The reaction Si-C + H2 → Si-H + H-C of one molecule with one Si-C bond in non-crystalline SiCN hydrogenated to 21 at.% H (cell formula Si46N32C26H28) (at one 1.96 Å bond picked as typical, with the attacked Si bonded to 3 N and 1 C, and the leaving C to 4 Si at angles of 111°, 122° and 127° to the bond) was studied in r²SCAN+rVV10 (remark: this method missed its lab check on reaction energies; the glass is a bond-switching model; this glass's gap and easiest reactions may be those of defects), where its reaction energy relative to the gas-phase molecule and the pristine glass (negative = exothermic) equals 1.03 eV. The reaction Si-C + CH3OH → Si-OCH3 + H-C of one molecule with one Si-C bond in amorphous SiC:H with a hydrogen content of 42 at.% (simulation cell Si40C44H60) (at one 1.89 Å bond picked for a low product, with the attacked Si bonded to 4 C, and the leaving C to 1 H and 3 Si at angles of 84°, 113° and 116° to the bond) was studied in r²SCAN on r²SCAN+rVV10 geometries (remark: the same calculation in r2SCAN+rVV10 missed its lab check on reaction energies; the glass is a bond-switching model), where its reaction energy relative to the gas-phase molecule and the pristine glass (negative = exothermic) equals -1.29 eV. The reaction Ga-O-H* + SiH(NMe2)3 → Ga-O-SiH(NMe2)2* + HNMe2 (next cycle's ligand exchange; following O-H* + GaMe3 → O-GaMe2* + CH4 and then O-GaMe2* + H2O → O-GaMe(OH)* + CH4 and then O-GaMe(OH)* + H2O → O-Ga(OH)2* + CH4; the grafted Ga is bonded to one O and one OH of the surface) on α-cristobalite SiO2(101) surface with 4.9 single silanol groups/nm² (1.63 nm² cell) was studied in HSE06-D3(BJ)//r²SCAN+rVV10 (remark: not checked against measurements; the by-product is still bonded; the starting surface has a lower form), where its net energy change for adsorption plus surface reaction, starting from separated reactants and excluding product desorption equals -0.91 eV. Within r²SCAN+rVV10//rev-vdW-DF2, CH3CH2CH2CH* dissociation to CH3CH2CH2C* and H* on Mo/Si-terminated t-MoSi2(110) (remark: not checked against measurements) is found to have an energy change of the surface reaction, each species adsorbed on its own of -0.52 eV.